DFT results

Na3VF6 (sodium hexafluorovanadate(III)) (C2/m) was studied in r2SCAN+U (remark: the magnetic order is undecided), where its largest atomic moment equals 1.53 μB, its magnetisation equals 0.18 T and its lead of parallel spins over the best other order equals 0.0 meV per magnetic atom.
Within r²SCAN, Ba7Ir12B12 (R-3m) (remark: the magnetic order is undecided) is found to have a largest atomic moment of 0.02 μB, a magnetisation of 0.02 T and a size of the spin polarisation at Fermi level of 3 %.
Rb2CuCl4 (rubidium tetrachlorocuprate) (Cmce) was studied in optB86b-vdW, where its largest atomic moment equals 0.43 μB, its magnetisation equals 0.00 T and its lead of parallel spins over the best other order equals -6 meV per magnetic atom.
Within r²SCAN, Cu3Se2 (P-421m) (remark: the magnetic order is undecided) is found to have a largest atomic moment of 0.12 μB, a magnetisation of 0.07 T, a size of the spin polarisation at Fermi level of 25 % and a lead of parallel spins over the best other order of 2 meV per magnetic atom.